DFT results

C3 Ga1 Nb4 (space group P6_3/mmc, hexagonal), (10-12) surface
functional: r2SCAN meta-GGA
vacuum work function: 3.50 eV

Mo3Mn (space group Fm-3m), (211) surface
functional: r2SCAN meta-GGA
vacuum work function: 4.08 eV

B1 Fe2 Mn1 (space group Pnma, orthorhombic), (121) surface
functional: DFT (PBEsol)
vacuum work function: 4.82 eV

KNaHgSn (space group P21/m), (100) surface
functional: r2SCAN+rVV10
vacuum work function: 2.32 eV

Al1 Mn1 Pt2 (space group I4/mmm, tetragonal), (100) surface
functional: r2SCAN meta-GGA
vacuum work function: 4.77 eV

Al2 Co1 Mn1 (space group P4/mmm, tetragonal), (102) surface
functional: r2SCAN meta-GGA
vacuum work function: 4.74 eV

Mn4Al11 (space group P-1), (031) surface
functional: r2SCAN meta-GGA
vacuum work function: 4.16 eV

Co6 Ga1 Ta1 (space group Fm-3m, cubic), (110) surface
functional: r2SCAN meta-GGA
vacuum work function: 4.48 eV

Pt6 Ta1 V1 (space group P4/mmm, tetragonal), (113) surface
functional: r2SCAN meta-GGA
vacuum work function: 5.00 eV

Co1 Te2 (space group Pbca, orthorhombic), (100) surface
functional: r2SCAN+rVV10
vacuum work function: 4.62 eV

Ni6PtGa (space group P4/mmm), (113) surface
functional: DFT (PBEsol)
vacuum work function: 5.03 eV

Re1 Si1 Zr1 (space group Pnma, orthorhombic), (101) surface
functional: r2SCAN meta-GGA
vacuum work function: 3.64 eV